DFT results

compound & space group & functional & lowest zone-center optical phonon frequency (negative if imaginary) [cm-1] \\
\hline
H$_3$S$_2$ & P1, triclinic & r²SCAN+D3(BJ) & 52.38 \\
ScIn$_2$GaN$_4$ & Pmm2, orthorhombic & r²SCAN & -125.0 \\